W_Ge-doped rutile-type GeO<sub>2</sub> (P42/mnm) at 4.17% Ge-site occupancy (1.5×10^21 cm^-3), neutral dopants repeated periodically, r2SCAN lattice constants of the undoped host, site symmetry mmm (D<sub>2h</sub>), SOC neglected
functional: r2SCAN
remark: not checked against measurements; another form is close in energy, and other methods may prefer it; dopant states pin the Fermi level, so the carrier count is an estimate
calculated mean energy of the majority-spin W d level in the gap (above the valence band edge): 1.69 eV
calculated bottom of the majority-spin W d level in the gap (above the valence band edge): 1.68 eV
calculated top of the majority-spin W d level in the gap (above the valence band edge): 1.70 eV
filling of the majority-spin W d level in the gap: 100 %
share on W of the majority-spin W d level in the gap: 77 %